* GaAl5As4Sb2 (P2), neutral As vacancy (site 1 of 3), 24-atom cell, from the pure elements: r2SCAN+D4 defect formation energy 4.13 eV
* Mg2CoZn3 (R-3m), neutral Mg-on-Zn antisite, 24-atom cell, from the pure elements: BEEF-vdW defect formation energy 0.55 eV
* Si11C (P-4m2, #115), neutral C-site vacancy, in the silicon-rich limit, using a cell of 48 atoms: DFT (PBEsol) defect formation energy 1.88 eV
* Ga3Al2B3P8 (P222, #16), neutral B-site vacancy (site 3 of 3), 32-atom simulation cell, with respect to the elemental phases: r2SCAN meta-GGA defect formation energy 3.34 eV
* FePtNi2 (P4/mmm, #123), neutral Fe-on-Ni antisite, 32-atom simulation cell, with respect to the elemental phases: r2SCAN+rVV10 (remark: doubtful: it includes the strain energy of another functional's geometry) defect formation energy 0.04 eV
* VRuCoPt (Pmmm, #47), neutral Ru-on-vanadium antisite, 32-atom simulation cell, with respect to the elemental phases: BEEF-vdW (remark: doubtful: it includes the strain energy of another functional's geometry) defect formation energy 1.99 eV
* Rb2LaBiSe4 (P2/m, #10), neutral Rb-on-La antisite, 32-atom simulation cell, with respect to the elemental phases: DFT (PBEsol) (remark: doubtful) defect formation energy 5.70 eV
* Sn4S3Se3Te2 (Pm), neutral Sn vacancy (next to 2 S and 4 Se), 24-atom cell, from the pure elements: MACE-MPA-0 (machine-learned potential) (remark: doubtful: it includes the strain energy of another functional's geometry) defect formation energy 3.05 eV
* Mg2ZrSnO6 (R3, #146), neutral Mg-site vacancy (site 1 of 2), 40-atom simulation cell, with respect to the elemental phases: r2SCAN meta-GGA defect formation energy 9.61 eV
* Ta4V3 (P6/mmm, #191), neutral Ta-on-vanadium antisite, in the vanadium-rich limit, using a cell of 28 atoms: vdW-DF3-opt2 (remark: doubtful: it includes the strain energy of another functional's geometry) defect formation energy 0.34 eV
* Nb4ZnSi (P4/mcc), neutral Zn-on-Si antisite, 24-atom cell, from the pure elements: DFT (PBEsol) defect formation energy 1.97 eV
* ScHfN2 (P63/mmc, #194), neutral Sc-on-Hf antisite, 32-atom simulation cell, with respect to the elemental phases: PET-MAD-S 1.6 (machine-learned potential) defect formation energy -0.43 eV
* Y5TeSe5 (P-1), neutral Y vacancy (site 2 of 3), 33-atom cell, from the pure elements: PET-MAD-S 1.6 (machine-learned potential) defect formation energy 1.28 eV
* Cu2SiSe3 (Imm2, #44), neutral interstitial Ar, 30-atom simulation cell, with respect to the elemental phases: r2SCAN meta-GGA defect formation energy 3.96 eV
* Cu7GaAl4 (P-1, #2), neutral Cu-on-Al antisite (next to 4 Al and 8 Cu), 24-atom simulation cell, with respect to the elemental phases: PET-MAD-S 1.6 (machine-learned potential) defect formation energy -0.04 eV
* Ca5Mg (P-62m, #189), neutral Mg self-interstitial, in the calcium-rich limit, using a cell of 36 atoms: r2SCAN meta-GGA defect formation energy 0.85 eV
* BaIrPdIn2 (P4/nmm, #129), neutral In-on-Ir antisite, 30-atom simulation cell, with respect to the elemental phases: HSE06 hybrid DFT (remark: doubtful: it includes the strain energy of another functional's geometry) defect formation energy -0.03 eV
* Al (P31m, #157), neutral monovacancy (site 1 of 4), 54-atom simulation cell, with respect to the elemental phases: PET-MAD-S 1.6 (machine-learned potential) defect formation energy 0.61 eV
* Cu3PSe4 (P-43m), neutral Se-on-P antisite, 32-atom cell, from the pure elements: PET-OMat-S (machine-learned potential) defect formation energy 0.60 eV
* Sc2Zn3Al (P63/mmc, #194), neutral Al-on-Sc antisite, 36-atom simulation cell, with respect to the elemental phases: r2SCAN meta-GGA defect formation energy 1.15 eV
* HfZr2TiO8 (C2/m, #12), neutral Zr-site vacancy, 36-atom simulation cell, with respect to the elemental phases: r2SCAN+rVV10 defect formation energy 17.72 eV
* Pd3Zn2O8 (C2/m, #12), neutral Zn-on-Pd antisite (site 1 of 2), 26-atom simulation cell, with respect to the elemental phases: r2SCAN meta-GGA defect formation energy -0.16 eV
* CdHg2Zn3Te6 (Cm, #8), neutral Hg self-interstitial, 36-atom simulation cell, with respect to the elemental phases: DFT (PBEsol) defect formation energy 1.47 eV
* La2AgIr3Ge4 (C222, #21), neutral Ge-on-Ir antisite (4-fold site), 30-atom simulation cell, with respect to the elemental phases: r2SCAN meta-GGA defect formation energy 0.21 eV